DFT results

When Al2B3N4P (Imm2) is calculated with HSE, the calculated smallest valence-to-conduction band gap at the same k-point is 1.998 eV.
When GaN (uniaxial [1-100] strain of -2.4%) is calculated with GGA-PBEsol, the E_strain is 6.008 meV per atom and the σ (uniaxial, tension positive) is -6.918 GPa.
We ran PET-OMat-S (machine-learned potential) on Li2SnGeS4 (I-42m) (remark: without LO-TO splitting) and found that its maximum zone-center phonon frequency (no LO-TO splitting) is 384 1/cm.
We ran GGA-PBEsol on In2Ga2AsP2Sb (P2) (+1% biaxial strain in the (100) plane) (remark: without LO-TO splitting) and found that its maximum zone-center phonon frequency (no LO-TO splitting) is 306 1/cm.
We ran HSE on ordered In0.4Al0.6N (R-3m) and found that its calculated energy gap is 3.56 eV.
When Li2RuGa3 (R-3m) is calculated with HSE, the DOS near E_F (about ±0.4 eV) is 0.263 states/eV per atom.
When SrSbO2Cl (Cmcm) is calculated with MACE-MPA-0 (machine-learned potential), the ΔE_f is -2.25 eV/atom.
We ran PET-MAD-S 1.6 (machine-learned potential) on Sr2Rh3Zn (R-3m) and found that its Hill-averaged shear modulus G_H is 37.67 GPa, its Young's modulus E in the Hill approximation is 100.1 GPa, its C11 is 158.5 GPa, its C12 is 75.12 GPa, its C13 is 63.00 GPa and its C33 is 158.6 GPa.
When TiNiGe (P-6m2) (in the TiIrGe lattice) is calculated with r2SCAN+rVV10 (remark: doubtful), the highest spin moment of any atom is 0.123 Bohr magnetons.
We ran GGA-PBEsol on GaSb and found that its average volume per atom is 28.6 Å3/atom.
When Ag2HgPbSTe3 (Cm) is calculated with TM, the DOS near E_F (about ±0.2 eV) is 0.123 states/eV per atom.
When RhCuAl2 (P4/mmm) is calculated with LDA (remark: doubtful: it includes the strain energy of another functional's geometry), the ΔE_f is -0.65 eV/atom.